Computed values

DFT-r2SCAN gives orthorhombic Nb₄Ni [No. 69] (4 GPa) a lowest optical phonon at the zone centre (negative if imaginary) of 77.86 cm⁻¹. HSE06+D3 gives LaH2I [P-3m1] a lowest optical phonon at the zone centre (negative if imaginary) of 33.22 cm⁻¹. DFT-PBEsol gives Pb4CdSTe4 [R-3m] (+3% uniaxial strain along [1-100]) a lowest optical phonon at the zone centre (negative if imaginary) of 30.18 cm⁻¹. DFT-r2SCAN predicts that tetragonal BaN₂Zr [No. 129] (8 GPa) has a lowest optical phonon at the zone centre (negative if imaginary) of 86.68 cm⁻¹, a mean electronic relative permittivity of 6.970 and a long-wavelength refractive index (mean over directions) of 2.640. DFT-HSE06 predicts that orthorhombic AlGa₃NP₃ [No. 25] has a lowest optical phonon at the zone centre (negative if imaginary) of 99.31 cm⁻¹. PET-OMAD-S (machine-learned potential) predicts that tetragonal SiTa₂ [No. 140] (biaxial ε∥ = +3%, (001) plane) has a lowest optical phonon at the zone centre (negative if imaginary) of 95.25 cm⁻¹. DFT-PBEsol predicts that monoclinic Hf₂N₆Ti₃Zr [No. 12] (+1.6% axial strain in the [100] direction) has a lowest optical phonon at the zone centre (negative if imaginary) of 91.70 cm⁻¹. PET-OMAD-S (machine-learned potential) predicts that orthorhombic SiTa [No. 62] has a lowest optical phonon at the zone centre (negative if imaginary) of 115.2 cm⁻¹. PET-MAD-S 1.6 (machine-learned potential) predicts that monoclinic Al₄BGaN₆ [No. 8] has a lowest optical phonon at the zone centre (negative if imaginary) of -246.6 cm⁻¹. SG4 gives MoPt2-type Pt₂V [No. 71] (biaxial ε∥ = -2.25%, (010) plane) a lowest optical phonon at the zone centre (negative if imaginary) of 111.1 cm⁻¹. DFT-r2SCAN predicts that orthorhombic Al₂Mo [No. 65] has a lowest optical phonon at the zone centre (negative if imaginary) of 147.3 cm⁻¹. PBEsol+D3 predicts that CaOCl [C2/m] has a lowest optical phonon at the zone centre (negative if imaginary) of 101.6 cm⁻¹. SevenNet-l3i5 (machine-learned potential) gives monoclinic Mg₅NbO₆ [No. 12] a lowest optical phonon at the zone centre (negative if imaginary) of 158.4 cm⁻¹. DFT-r2SCAN predicts that tetragonal C₄GeSi₃ [No. 115] (-3% axial strain in the [001] direction) has a lowest optical phonon at the zone centre (negative if imaginary) of 219.6 cm⁻¹, a mean electronic relative permittivity of 6.770 and a long-wavelength refractive index (mean over directions) of 2.602. DFT-PBEsol gives trigonal HfLaNbO₆ [No. 163] (biaxial ε∥ = +0.5%, (0001) plane) a lowest optical phonon at the zone centre (negative if imaginary) of 65.56 cm⁻¹, a mean electronic relative permittivity of 4.732, a long-wavelength refractive index (mean over directions) of 2.175 and a birefringence (extraordinary less ordinary index) of -0.209. MACE-MPA-0 (machine-learned potential) gives BaIn2O2 [I41/amd] a lowest optical phonon at the zone centre (negative if imaginary) of -252.1 cm⁻¹.